DFT results

r2SCAN predicts that Bi on Ba's site in rhombohedral BaTiO3 [R3m] has a nearest-neighbour Bi–O distance, charge state +1 of 2.28 Å, an off-centre displacement of the Bi atom at charge +1 of 0.58 Å, a nearest-neighbour Bi–O distance, charge state 0 of 2.28 Å and an off-centre displacement of the Bi atom at charge 0 of 0.57 Å.